Ti₄PdInC₂ (space group P-6m2), on the lattice of Ti4CuInC2 by HSE => calculated electronic band gap 0.0 eV
BaNi2SbAs (space group I4mm) by HSE => calculated electronic band gap 0.0 eV